Q: What does HSE06-D3//r²SCAN+rVV10 give for NH2 on amorphous SiO2 bearing 4.1 nm⁻² F (non-dissociative adsorption, θ = 0.69 nm⁻²) (remark: not checked against measurements; one small patch, and a learned potential made the glass; the surface is metastable, as it has a lower form)?
A: The adsorption energy (negative if bound) is -0.36 eV.